{"compound": "Y3AlN", "space_group": "Cmcm", "system": "neutral Y vacancy (15-fold site), 30-atom cell", "method": "HSE12+SOC", "average DOS within approximately ±0.4 eV of the Fermi level [states/eV per atom]": 0.406}
{"compound": "tetragonal YAu2", "space_group": "#139", "system": "Zn_Au, 1 in 18", "method": "PBEsol", "average DOS within approximately ±0.4 eV of the Fermi level [states/eV per atom]": 0.359}
{"compound": "cubic Ni3Sn7", "space_group": "#229", "system": "Va_Sn[0] (7-fold site), 40-atom cell", "method": "r2SCAN", "remark": "doubtful", "average DOS within approximately ±0.4 eV of the Fermi level [states/eV per atom]": 0.532}
{"compound": "tetragonal RuCoCu2", "space_group": "#123", "system": "Mn_Ru, 1 in 9", "method": "vdW-DF-cx", "average DOS within approximately ±0.4 eV of the Fermi level [states/eV per atom]": 1.162, "spin polarization P close to the Fermi level [%]": -31.85, "net μ_spin per cell [Bohr magnetons]": 20.52, "largest single-site spin moment (m_max) [Bohr magnetons]": 3.048}
{"compound": "CrB-type yttrium monosilicide", "space_group": "#63", "system": "Zr_Y, 1 in 16", "method": "HSE06", "average DOS within approximately ±0.4 eV of the Fermi level [states/eV per atom]": 0.402}
{"compound": "trigonal IrRhNiAl3", "space_group": "#156", "system": "Zn_Al (next to 3 Ir, 2 Ni and 3 Rh), 1 in 18", "method": "HSE06", "average DOS within approximately ±0.4 eV of the Fermi level [states/eV per atom]": 0.380}
{"compound": "TaWS2Se2", "system": "Va_Se[0] (next to 1 Ta and 2 W) in a sheet, 36-atom cell", "method": "MS-PBEl", "average DOS within approximately ±0.4 eV of the Fermi level [states/eV per atom]": 0.388}
{"compound": "orthorhombic diniobium carbide (Nb2C)", "space_group": "#60", "system": "Mo_Nb, 1 in 16", "method": "r2SCAN", "average DOS within approximately ±0.4 eV of the Fermi level [states/eV per atom]": 0.425}
{"compound": "hexagonal La2IrGe3", "space_group": "#191", "system": "Cu_Ir, 1 in 4", "method": "r2SCAN", "average DOS within approximately ±0.4 eV of the Fermi level [states/eV per atom]": 0.422}
{"compound": "trigonal Ca3AuAl3Ge2", "space_group": "#157", "method": "HSE06", "average DOS within approximately ±0.4 eV of the Fermi level [states/eV per atom]": 0.143}
{"compound": "D019 Ti3In", "system": "Si_In, 1 in 6", "method": "r2SCAN", "average DOS within approximately ±0.4 eV of the Fermi level [states/eV per atom]": 1.031}
{"compound": "trigonal Nb3WMn8", "space_group": "#156", "method": "r2SCAN", "average DOS within approximately ±0.4 eV of the Fermi level [states/eV per atom]": 1.352}
{"compound": "rhombohedral ordered Hf0.375Zr0.5Ti0.125N", "space_group": "#166", "system": "B_N (next to 3 Hf and 3 Zr), 1 in 16", "method": "r²SCAN+SOC", "average DOS within approximately ±0.4 eV of the Fermi level [states/eV per atom]": 0.327}
{"compound": "tetragonal Nb2MoRu", "space_group": "#123", "system": "Va_Ru[0], 32-atom cell", "method": "r2SCAN", "average DOS within approximately ±0.4 eV of the Fermi level [states/eV per atom]": 0.500}
{"compound": "hexagonal CaNiCu4", "space_group": "#187", "system": "Ni_i[0], 36-atom cell", "method": "r2SCAN", "average DOS within approximately ±0.4 eV of the Fermi level [states/eV per atom]": 0.382}
{"compound": "trigonal In2GeSTe2", "space_group": "#156", "system": "Te_S[0], 24-atom cell", "method": "HSE06", "average DOS within approximately ±0.4 eV of the Fermi level [states/eV per atom]": 0.281}
{"compound": "cubic chromium nitride", "system": "Ti_Cr, 1 in 16", "method": "HSE06", "remark": "not the ground state", "average DOS within approximately ±0.4 eV of the Fermi level [states/eV per atom]": 0.065, "spin polarization P close to the Fermi level [%]": -48.10, "largest single-site spin moment (m_max) [Bohr magnetons]": 2.646}
{"compound": "tetragonal VRu4Si3", "space_group": "#123", "method": "optB88-vdW", "average DOS within approximately ±0.4 eV of the Fermi level [states/eV per atom]": 0.525, "spin polarization P close to the Fermi level [%]": 56.96, "largest single-site spin moment (m_max) [Bohr magnetons]": 1.021}
{"compound": "monoclinic TiCu3O4", "space_group": "#8", "system": "Zn_Cu (3-fold site), 1 in 9", "method": "MS-PBEl", "remark": "doubtful: the average over energy may be far from the value at the Fermi level itself, and can even change the other way", "average DOS within approximately ±0.4 eV of the Fermi level [states/eV per atom]": 0.322}
{"compound": "tetragonal ordered YNi2Ge1.5Si0.5", "space_group": "#115", "method": "r2SCAN", "average DOS within approximately ±0.4 eV of the Fermi level [states/eV per atom]": 0.517}
{"compound": "rhombohedral TiTaV2O6", "space_group": "#146", "system": "Li_i[0], 40-atom cell", "method": "r2SCAN", "average DOS within approximately ±0.4 eV of the Fermi level [states/eV per atom]": 0.279, "spin polarization P close to the Fermi level [%]": -18.15, "net μ_spin per cell [Bohr magnetons]": 19, "largest single-site spin moment (m_max) [Bohr magnetons]": 2.132}
{"compound": "trigonal Al3Pt2", "space_group": "#164", "method": "PBEsol", "average DOS within approximately ±0.4 eV of the Fermi level [states/eV per atom]": 0.194}
{"compound": "rhombohedral NiAu3As8", "space_group": "#148", "system": "Va_As[0] (next to 1 As, 2 Au and 1 Ni), 24-atom cell", "method": "HSE06", "average DOS within approximately ±0.4 eV of the Fermi level [states/eV per atom]": 0.353}
{"compound": "Hf2Zr2C3O", "space_group": "R-3m", "system": "neutral C vacancy (next to 6 Hf), 32-atom cell", "method": "r²SCAN+SOC", "average DOS within approximately ±0.4 eV of the Fermi level [states/eV per atom]": 0.261}